First-principles data

Calculations on the initial uptake of (cyclopentadienyl)tris(dimethylamido)hafnium after the inhibitor trimethoxy(propyl)silane (100 Pa; a full layer wherever it stays) on clean W(110) compared with amorphous SiO2 with an OH density of 4.1 nm⁻² (p_precursor = 10 Pa) with transition-state theory on rev-vdW-DF2//r²SCAN+rVV10 (no better than guessing on published processes) (remark: this method missed its lab check on sticking probabilities; first steps on ideal surfaces, not a film's selectivity; one patch of a glass that a learned potential made; the slab has a lower form; this approach missed its lab check on selectivity) yield a lg of the substrate-to-substrate uptake rate ratio, W(110) divided by SiO2, T = 150 °C of -21.5.